| formula | space group | system | method | remark | result |
|---|---|---|---|---|---|
| m-HfO2 | - | sulfur substituting for oxygen adjacent to scandium substituting for hafnium, charge 0, spin 1/2, on the O site with 3 Hf at a mean 2.08 Å, about C1 symmetry, nucleus: Sc with 6 O at 2.06 to 2.39 Å and 1 S at 2.41 Å, part of the defect, 2.41 Å from the atom with the most spin | PBEsol on HSE06 geometries | not checked against measurements; this charge is never the stable one | nuclear quadrupole coupling constant of ⁴⁵Sc 19.7 MHz |
| amorphous oxide with a metal composition of In:Ga:Zn = 5:1:6 | - | O atom (bonded to 2 In and 2 Zn; 3.63 Å from the defect) at an O vacancy holding one H (charge +1; as H on metal; the missing O was bonded to 3 In and 1 Zn; nearest metals Zn at 2.0 Å, In at 2.3 Å, In at 2.4 Å, In at 2.8 Å and In at 2.8 Å) | LAK on r2SCAN geometries | such values missed their lab check; a learned potential made the glass | C_Q (e²qQ/h) of ¹⁷O 2.42 MHz |
| Ga on As's site near the interface of Al2O3 on cation-terminated In0.5Ga0.5As(001) | - | 2.6 Å into the In0.5Ga0.5As from interface 1, the upper cation-terminated (001) face of In0.5Ga0.5As against Al2O3, at a site bonded to 2 Ga + 2 In | HSE06 | one site in one model; one charge is only metastable; includes a wider rearrangement of the stack; not converged with the cell's size; its depth differs with its charge; this method missed its lab check | +2/+1 CTL relative to the In0.5Ga0.5As VBM 0.59 eV; conduction band minimum of In0.5Ga0.5As minus the (+2/+1) charge transition level -0.07 eV; +2/+1 CTL referenced to the VBM of amorphous Al2O3 2.97 eV; conduction band minimum of amorphous Al2O3 minus the (+2/+1) charge transition level 2.47 eV; +1/0 CTL relative to the In0.5Ga0.5As VBM -0.07 eV; conduction band minimum of In0.5Ga0.5As minus the (+1/0) charge transition level 0.59 eV |
| reaction H2O* + O* → 2 OH* on Al-terminated D023-ZrAl3(110) | - | - | optB88-vdW//rev-vdW-DF2 | not checked against measurements | Δ_rE for separately adsorbed species -0.86 eV |
| In on Si's site near the interface of amorphous SiO2 on amorphous InGaZnO4 | - | 2.1 Å into the amorphous SiO2 from interface 1, at a site bonded to 4 O, Fermi level at the VBM of amorphous InGaZnO4, against tetragonal In and Si | HSE06 | one site in one model; a hybrid's energy for a metal is a doubtful reference; not checked against measurements | formation energy of the 0 charge state 7.44 eV |
| wurtzite GaN | P63mc | Ca on Ga's site next to Si on Ga's site, charge +1, spin 1/2, about C1 symmetry, nucleus: Ga with 4 N at 1.92 to 1.96 Å, 1.96 Å from the atom with the most spin | HSE06 | the isotropic part lacks core polarization | isotropic hyperfine parameter a(⁶⁹Ga) -98.4 MHz; Ga-69 dipolar hyperfine constant A_dip (A∥ = A_iso + 2A_dip) 1.42 MHz |
| cubic Pt | Fm-3m, #225 | S_i diffusion | RPBE + harmonic transition-state theory on rescaled r2SCAN geometries and vibrations | not checked against measurements; run without spin, though r2SCAN would give the crystal moments; the small cell strains the interstitial, raising its energy; the small cell strains the saddle, raising its energy; most of the impurity would be trapped at vacancies, so a measured diffusivity would be lower | log₁₀ D (D in m²/s) at 100 °C -17.7; log₁₀ D (D in m²/s) at 400 °C -12.7; log₁₀ D (D in m²/s) at 800 °C -10.4; effective activation energy of diffusivity, −k_B d(ln D)/d(1/T), at 400 °C 0.83 eV; log10 of the diffusion pre-exponential factor D_0 (m²/s) at 400 °C -6.5 |
| saturated AlN(10-10) with one Al–OH bond per topmost Al and one N–H bond per topmost N | - | band of the symmetric Hf-N stretch of N bonded to two C and Hf (mixed with the rock of CH3 bonded to N; symmetric N-C stretch of CH3 bonded to N; one mode per cell) at the reacting site after the step O-H* + Hf(NMe2)4 → O-Hf(NMe2)3* + HNMe2, computational cell 0.9 nm² in area | PBEsol | not checked against measurements; the product may have lower forms | I_IR per cell (E ⊥ surface) 5.2 km/mol |
| β-Si3N4 | - | carbon substituting for silicon adjacent to titanium substituting for silicon, total magnetic moment 0 μB for q = 0 and 1 μB for q = -1, metastable configuration at q = -1 | HSE06 | - | (−/0) level relative to the valence band maximum 3.51 eV; (−/0) level's depth below the conduction band minimum 2.26 eV |
| pristine tungsten (110) surface | - | one impact of a neutral 50 eV Ar atom, polar angle of incidence 55°, impact parameters of 1.26 Å and 1.01 Å with respect to two first-layer W atoms, surface temperature 0 K, depth counted downward from the top host atom | r2SCAN molecular dynamics | one trajectory, not a mean | projectile depth after 0.8 fs -4.09 Å; projectile depth after 5 fs -3.72 Å; projectile depth after 9.2 fs -3.34 Å; projectile depth after 13.4 fs -2.97 Å; projectile depth after 17.6 fs -2.60 Å; projectile depth after 21.8 fs -2.23 Å |
| bare WC(0001), ending in W | - | ordered monolayer of the phosphonic acid C10H6F17O3P (R-PO(OH)2 → RPO3H* + ½ H2, R = 1H,1H,2H,2H-perfluorodecyl), 2.28 molecules/nm², 1 per cell | optB88-vdW on rev-vdW-DF2 geometries | not checked against measurements; noisy by about 0.05 eV | substrate workfunction (WF) before SAM deposition 5.10 eV |
| a-GaZnO (Ga:Zn = 1:5) | - | Zn atom (bonded to 4 O at 1.90 to 2.00 Å), defect-free quenched configuration #3 | r2SCAN | such values missed their lab check; a learned potential made the glass | QCC C_Q for Zn-67 -18.5 MHz; EFG asymmetry parameter η 0.40 |